crystal; system; method; remark; electric quadrupole coupling constant C_Q of the O-17 nucleus [MHz]; electric field gradient asymmetry parameter
amorphous InGaZnO4 of low density (5.53 g/cm³); O atom (bonded to 1 Ga and 3 Zn at 1.91 to 2.27 Å), defect-free, quenched sample 8; r²SCAN; "such values missed their lab check; a learned potential made the glass; the sign means little, as η is near 1"; 2.81; 0.95